First-principles data

Compound	Symmetry	Method	Result
CaCuO5As	P2_12_12_1, No. 19	DFT-HSE06	calculated smallest direct gap 2.54 eV; calculated band-gap energy (incl. SOC) 2.36 eV
PaY2K2Se6	C2/m, No. 12	r2SCAN+rVV10	Se 4p orbital occupancy per atom 4.7; centre of gravity of the occupied Se 4p states with respect to the top of the valence band -3.08 eV